Simulation summary

Phosphorus incorporated on the selenium sublattice in 2H-niobium(IV) selenide (1 out of 36) was studied in rVV10 (remark: doubtful: the cells may differ in a second way, such as a distortion that only some of them made, so their differences needn't come from the stated change), where its density of states N(E) averaged over approximately EF ± 0.4 eV equals 0.656 states/eV per atom.
Within PBEsol+SOC, Y2TiInN in P4/mmm is found to have a density of states N(E) averaged over approximately EF ± 0.4 eV of 0.694 states/eV per atom, a maximum local spin moment of 0.790 μ_B and a maximum absolute site-resolved orbital moment m_orb of 0.022 μ_B.
Within PBEsol, titanium incorporated on the copper sublattice in cupric molybdate-III (1 out of 4) (remark: not the ground state) is found to have a density of states N(E) averaged over approximately EF ± 0.4 eV of 0.297 states/eV per atom, a spin polarization around the Fermi energy of -44.68 %, a net spin magnetisation per cell of 1 μ_B and a maximum local spin moment of 0.274 μ_B.
Tellurium incorporated on the bismuth sublattice (site 1 of 2) in LiIrBi2O6 in R3 (1 out of 8) was studied in PBEsol, where its density of states N(E) averaged over approximately EF ± 0.4 eV equals 0.448 states/eV per atom.
Within HISS, Y3NiZn2Al3 in P-62m is found to have a density of states N(E) averaged over approximately EF ± 0.4 eV of 0.440 states/eV per atom.
Ba2Ga3Si in P-6m2 was studied in PBEsol, where its density of states N(E) averaged over approximately EF ± 0.4 eV equals 0.594 states/eV per atom.
Within MS0, a neutral nitrogen-site vacancy in Zr3N in R-3c (supercell of 32 atoms) is found to have a density of states N(E) averaged over approximately EF ± 0.4 eV of 0.764 states/eV per atom.
Within r2SCAN, antimony incorporated on the sulfur sublattice (next to 5 Cd and 1 Sn) in Cd3SnS4 in P4/mmm (1 out of 16) is found to have a density of states N(E) averaged over approximately EF ± 0.4 eV of 0.122 states/eV per atom.
Within OFR2, a neutral strontium-site vacancy (next to 4 Ba, 6 Ca and 2 Sr) in Ba3Sr3Ca8 in P-1 (supercell of 28 atoms) is found to have a density of states N(E) averaged over approximately EF ± 0.4 eV of 1.369 states/eV per atom.
Within vdW-DF-cx, silver incorporated on the indium sublattice (8-fold site) in Sr3Mg2In9 in C2/m (1 out of 18) is found to have a density of states N(E) averaged over approximately EF ± 0.4 eV of 0.372 states/eV per atom.
metallic rhodium was studied in PBEsol, where its density of states N(E) averaged over approximately EF ± 0.4 eV equals 1.370 states/eV per atom.
A neutral magnesium-site vacancy (11-fold site) in BaMg6Ag4 in P-6m2 (supercell of 33 atoms) was studied in PBEsol, where its density of states N(E) averaged over approximately EF ± 0.4 eV equals 0.528 states/eV per atom.
Palladium incorporated on the cobalt sublattice in MgY2CoC in P4/mmm (16.7% Pd doping) was studied in HSE06, where its density of states N(E) averaged over approximately EF ± 0.4 eV equals 0.453 states/eV per atom.
A neutral nitrogen-site vacancy in Zr3PtN in Cmcm (supercell of 30 atoms) was studied in r2SCAN, where its density of states N(E) averaged over approximately EF ± 0.4 eV equals 0.571 states/eV per atom.
Within LDA, a neutral platinum-site vacancy in Co2Pt3Ni in P-3 (supercell of 36 atoms) is found to have a density of states N(E) averaged over approximately EF ± 0.4 eV of 1.268 states/eV per atom, a spin polarization around the Fermi energy of -47.23 %, a net spin magnetisation per cell of 30.38 μ_B and a maximum local spin moment of 1.853 μ_B.
Within r2SCAN, Zr2RuPt3Si4 in P-4m2 is found to have a density of states N(E) averaged over approximately EF ± 0.4 eV of 0.317 states/eV per atom.
Within PBEsol+SOC, Zn substituting for Al (site 5 of 5) in Nb2MoAl9 in C2/m (1 in 27) is found to have a density of states N(E) averaged over approximately EF ± 0.4 eV of 0.234 states/eV per atom, a net spin magnetisation per cell of 0.612 μ_B, a maximum local spin moment of 0.265 μ_B and a maximum absolute site-resolved orbital moment m_orb of 0.000 μ_B.
Ta2Nb2Cr3 in P3m1 was studied in r2SCAN, where its density of states N(E) averaged over approximately EF ± 0.4 eV equals 0.839 states/eV per atom and its E_mix (ref. Ta4Cr3 and Nb4Cr3, both P6/mmm) equals 1.893 meV atom⁻¹.
Within HISS, a neutral indium-on-zirconium antisite defect (site 2 of 2) in Zr3In in P63/mmc (supercell of 32 atoms) (remark: doubtful: the average over energy may be far from the value at the Fermi level itself, and can even change the other way) is found to have a density of states N(E) averaged over approximately EF ± 0.4 eV of 0.685 states/eV per atom.
Pb substituting for Hf in Hf2Si in I4/mcm (1 in 16) was studied in PBEsol, where its density of states N(E) averaged over approximately EF ± 0.4 eV equals 0.487 states/eV per atom.
ordered Hf0.6Ti0.4C in C2/m was studied in optB88-vdW, where its density of states N(E) averaged over approximately EF ± 0.4 eV equals 0.153 states/eV per atom.
Within optB88-vdW, a neutral palladium-site vacancy in PdCuAl2 in P4/mmm (supercell of 32 atoms) is found to have a density of states N(E) averaged over approximately EF ± 0.4 eV of 0.220 states/eV per atom.
Within LDA, Hf2VSi2Ge in Cmmm is found to have a density of states N(E) averaged over approximately EF ± 0.4 eV of 0.760 states/eV per atom.
Within HSE06, NbW3Si8 in P4/mmm is found to have a density of states N(E) averaged over approximately EF ± 0.4 eV of 0.157 states/eV per atom.
A neutral scandium-site vacancy in ScRhCoIn in F-43m (supercell of 32 atoms) was studied in PBEsol, where its density of states N(E) averaged over approximately EF ± 0.4 eV equals 0.625 states/eV per atom.
Within r2SCAN+rVV10+SOC, a neutral N interstitial in Pd5AuCu2 in I4/mmm (32-atom cell) is found to have a density of states N(E) averaged over approximately EF ± 0.4 eV of 0.769 states/eV per atom.
Within r2SCAN, manganese incorporated on the vanadium sublattice in Cu3Au-type VIr3 (1 out of 8) is found to have a density of states N(E) averaged over approximately EF ± 0.4 eV of 0.594 states/eV per atom, a spin polarization around the Fermi energy of 16.97 %, a net spin magnetisation per cell of 3.776 μ_B and a maximum local spin moment of 3.495 μ_B.
A neutral tin-on-platinum antisite defect in Pt2Pd8Sn in P-1 (supercell of 33 atoms) was studied in optB88-vdW, where its density of states N(E) averaged over approximately EF ± 0.4 eV equals 1.018 states/eV per atom.
La2Ir2Pt2P3 in I-4m2 was studied in r2SCAN+SOC, where its density of states N(E) averaged over approximately EF ± 0.4 eV equals 0.363 states/eV per atom.
Ni5SiSe2 in I4/mmm was studied in rev-vdW-DF2, where its density of states N(E) averaged over approximately EF ± 0.4 eV equals 0.583 states/eV per atom.
Within r2SCAN, a neutral Sr interstitial in Sr2YRh4Sb3 in P-4m2 (30-atom cell) (remark: doubtful: the average over energy may be far from the value at the Fermi level itself, and can even change the other way) is found to have a density of states N(E) averaged over approximately EF ± 0.4 eV of 0.545 states/eV per atom.
A neutral tin-site vacancy (12-fold site) in Y2Sn3Sb in I41/amd (supercell of 24 atoms) was studied in r2SCAN, where its density of states N(E) averaged over approximately EF ± 0.4 eV equals 0.462 states/eV per atom.